First-principles data

crystal	case	method	remark	binding energy (positive if bound) relative to 2 separate atoms of interstitial H 7.3 Å into the GaAs (Fermi level at mid-gap of GaAs) [eV]	binding energy (positive if bound) relative to 2 separate atoms of interstitial H 7.3 Å into the GaAs (Fermi level at the CBM of GaAs) [eV]
As vacancy decorated with 2 H near the interface of Al<sub>2</sub>O<sub>3</sub> on an As-terminated GaAs(001) substrate	0.7 Å into the GaAs from interface 1, the upper As-terminated (001) face of GaAs against Al2O3	r2SCAN	one site in one model; includes a wider rearrangement of the stack; the defect moves or rebonds away from this site; not checked against measurements	3.71	3.61